Simulation summary

compound, space group, functional, remark, CuI–CuBr mixing energy (F-43m endmembers as reference) [meV per atom]
cubic ordered CuI0.75Br0.25, P-43m, LDA, doubtful: it includes the strain energy of another functional's geometry, 8.178
Cu2IBr, P-4m2, GFN1-xTB (tight binding), -, 4.561